DFT results

## NaSmS2 in P4/mmm, -2.4% biaxial strain in the (001) plane
PBE results
strain along the (001) plane normal: 0.561 %

## rutile SnO2 in P42/mnm, -0.8% biaxial strain in the (001) plane
PBEsol results
strain along the (001) plane normal: 0.590 %

## LuScO2Br2 in P4mm, -3.6% biaxial strain in the (001) plane
PBE+D3(BJ) results
strain along the (001) plane normal: 3.071 %

## EuGaAl3 in I-4m2, +1% biaxial strain in the (001) plane
PBEsol results
strain along the (001) plane normal: -0.757 %